Formula & System & Functional & Remark & log₁₀ of the equilibrium fractional surface coverage of the undissociated molecule at 250 °C, reactions excluded \\
\hline
a-SiO$_2$ with a surface OH coverage of 4.1 per nm² & HCOOH adsorbed, 1.45 nm² supercell, gas pressure 10 Pa & transition-state theory on optB88-vdW//r2SCAN+rVV10 & not checked against measurements; one patch of a glass that a learned potential made; the slab has a lower form & -4.8 \\